First-principles data

r²SCAN+rVV10 run on hydroxylated monoclinic HfO2(-111), with 2.3 terminal OH and 2.3 bridging OH per nm², O atom (bonded to Mo, and to Hf of the surface) of intact adsorbed MoO2Cl2, coverage 0.76 per nm² finished: bond length O-Mo = 1.75 Å, bond length O-Hf (to the surface) = 2.17 Å, height above the adsorbate-free surface's top heavy atom = 0.4 Å
r²SCAN+rVV10 run on hydrogenated amorphous carbon (a-C:H) with 36% H (modelled as C96H54), reaction C=C + H2O → C(OH)-CH of one molecule with one C=C bond, at one 1.34 Å bond picked as typical, with the attacked C bonded to 1 H and 2 C, and the double bond's other C to 1 H and 2 C at angles of 119° and 121° to the bond, at the transition state (remark: the glass is a bond-switching model) finished: imaginary wavenumber with the rest of the glass held still = 950 cm-1, distance from the attacked C to the double bond's other C = 1.43 Å, distance from the attacked C to the molecule's O = 2.14 Å, distance from the molecule's O to the transferred H = 1.45 Å, distance from the double bond's other C to the transferred H = 1.19 Å